Calculated properties

| crystal | symmetry | method | remark | enthalpy of formation [eV/atom] |
|---|---|---|---|---|
| MnGe2 | I4/mcm | PBEsol | - | -0.13 |
| Pb6SiO8 | F-43m | MACE-MPA-0 (machine-learned potential) | - | -1.62 |
| Zr5Ni2Ag | P-4m2 | PBEsol | - | -0.08 |
| GdYSb2 | R-3m | PBEsol | - | -1.20 |
| SnClI3 | P63mc | rev-vdW-DF2 | - | -0.74 |
| Hf4Ag3PdCu4 | Cmmm | PBEsol | - | -0.19 |
| Al5PSb4 | I-4 | PET-MAD-S 1.6 (machine-learned potential) | - | -0.33 |
| YRu3AlSn | P-6m2 | RPA@r²SCAN | doubtful: it includes the strain energy of another functional's geometry | -0.26 |
| Sr2CuH6 | P-3m1 | mBEEF | - | -0.27 |
| Y2ScInP4 | I-4m2 | PET-MAD-S 1.6 (machine-learned potential) | - | -1.30 |
| BaMgAg2Al | C2 | N12 | doubtful: it includes the strain energy of another functional's geometry | -0.11 |
| VMo2Se2Te4 | P3m1 | PBEsol | doubtful: it includes the strain energy of another functional's geometry | -0.33 |
| mercury tetraborate | Cmcm | LDA | doubtful: it includes the strain energy of another functional's geometry | -2.36 |
| Ca4P2ClI | R-3m | SCAN+rVV10 | doubtful: it includes the strain energy of another functional's geometry | -1.82 |
| CaCu2O3 | Cmmm | HSE06 | doubtful: it includes the strain energy of another functional's geometry | -1.27 |
| TiPdS2 | P-6m2 | HSE06 | - | -1.04 |